{"compound": "monoclinic AlFe4Ir3", "space_group": "#11", "method": "r2SCAN", "formation energy [eV per atom]": -0.38}
{"compound": "monoclinic As3Fe2GaO12", "space_group": "#5", "system": "ion: H, by: interstitial, directions: 3", "method": "a learned potential (on structures that it relaxed and DFT didn't)", "migration barrier for interstitial H in all three directions, by a learned potential [eV]": 0.40}
{"compound": "Ti4Co4SnSb3", "space_group": "P-43m", "method": "r2SCAN", "remark": "the magnetic order is undecided", "magnetic moment [μB per atom]": 0.04}
{"compound": "Fe4BP2", "space_group": "I4/mcm", "system": "compare: mixture", "method": "LDA against the same mixture relaxed again", "energy in LDA above the mixture of its competing phases [meV per atom]": 109}
{"compound": "NaLiBiSbSe4", "space_group": "P2/m", "method": "r2SCAN+rVV10", "magnetic moment [μB per atom]": 0.00}
{"compound": "monoclinic Fe8Ga(31-1)", "space_group": "#12", "method": "r2SCAN", "surface energy [J/m²]": 2.35}
{"compound": "monoclinic BiP9", "space_group": "#4", "method": "HSE06", "calculated least direct gap [eV]": 2.26, "calculated band gap with spin-orbit coupling [eV]": 2.03, "density [g/cm³]": 2.93}
{"compound": "ZrNbRu2", "space_group": "Fm-3m", "method": "r2SCAN", "remark": "the magnetic order is undecided", "magnetic moment [μB per atom]": 0.07}
{"compound": "triclinic BiO5Re", "space_group": "#2", "method": "HSE06", "calculated least direct gap [eV]": 3.61}
{"compound": "In5Te6", "space_group": "C2/m", "system": "(131) surface", "method": "r2SCAN+rVV10", "surface energy [J/m²]": 0.36}
{"compound": "Sb5AsTe3", "space_group": "P3m1", "method": "r2SCAN+rVV10", "shear modulus [GPa]": 24, "Young's modulus [GPa]": 58}
{"compound": "rhombohedral Sc5Ti2B8C2H2", "space_group": "#166", "method": "r2SCAN", "formation energy [eV per atom]": -0.83}